LuNi2Sn [Fm-3m], on the lattice of LiNi2Sn
functional: GGA-PBEsol
density of electronic states g(E) within roughly 0.2 eV on either side of the Fermi level: 0.566 states/eV per atom
Fermi-surface average of vF: 3.868 10⁵ m/s
largest single-site spin moment (m_max): 0.000 μB

CNTaZr [P4/mmm]
functional: r²SCAN
density of electronic states g(E) within roughly 0.2 eV on either side of the Fermi level: 0.304 states/eV per atom
Fermi-surface average of vF: 9.330 10⁵ m/s
intraband plasma frequency ωp (isotropic average): 7.902 eV
free-carrier plasma energy in the ab plane: 7.678 eV
Drude plasma energy ħω_p along the c axis: 8.333 eV
orientation-averaged ρλ product: 7.479 10⁻¹⁶ Ω m²

IrRu [R-3m], on the lattice of RuNi
functional: DFT-LDA
density of electronic states g(E) within roughly 0.2 eV on either side of the Fermi level: 0.711 states/eV per atom
Fermi-surface average of vF: 8.636 10⁵ m/s

hcp Sc [P63/mmc], at 4 GPa
functional: GGA-PBEsol
density of electronic states g(E) within roughly 0.2 eV on either side of the Fermi level: 1.789 states/eV per atom
Fermi-surface average of vF: 2.650 10⁵ m/s
Voigt–Reuss–Hill shear modulus: 38.32 GPa
Young's modulus (Voigt–Reuss–Hill average): 97.31 GPa
C11: 125.9 GPa
C12: 49.66 GPa
experiment: Sc (P63/mmc) at ambient pressure: shear modulus = 29 GPa (polycrystal, 296 K), C11 = 99.3 GPa (single crystal); Sc (hcp, P63/mmc) at ambient pressure: C12 = 45.7 GPa (single crystal, 298 K); Sc (α, hcp, P63/mmc) at ambient pressure: Young's modulus = 75.2 GPa (300 K)